Simulation summary

PBEsol+D3 predicts that As2S2Se in R3m has a hole effective mass (harmonic mean over directions) of 0.448 m_e.
PBEsol gives Co4MoNb in C2/m a mean atomic volume of 12.1 Å^3/atom.
PBEsol predicts that Co5Fe3MnPd in Pmm2 (remark: doubtful) has a mean atomic volume of 11.0 Å^3/atom.
OFR2 predicts that Au6MgTa in P4/mmm has an E_f of -0.07 eV atom⁻¹.
r²SCAN gives BaTaCoO6 in P312 (spins parallel) a maximum spin magnetic moment on a single atom of 1.426 μB.
LDA predicts that Ni5Cu in P-6m2 (+1.5% biaxial strain in the (0001) plane, other dimensions held) has a density of electronic states g(E) within roughly 0.2 eV on either side of the Fermi level of 1.721 states/eV per atom, a spin polarisation in the vicinity of the Fermi level of -77.29 %, a maximum spin magnetic moment on a single atom of 0.636 μB, a magneto-crystalline anisotropy energy per atom (positive values indicate an easy axis) of -0.007 meV/atom, a magneto-crystalline anisotropy energy (MAE) per volume (positive values favour an easy axis) of -0.111 MJ/m³ and an orbital magnetic moment of the most magnetic element of 0.045 μB.
PBEsol predicts that Y3IrCuNiAl3 in P-62m has a density of electronic states g(E) within roughly 0.4 eV on either side of the Fermi level of 0.787 states/eV per atom and a total-energy difference E − E(ordered P-6) of 0.059 meV/atom.
WC predicts that LiNaO6TeTi in R3 (remark: doubtful: it includes the strain energy of another functional's geometry) has an E_f of -2.03 eV atom⁻¹.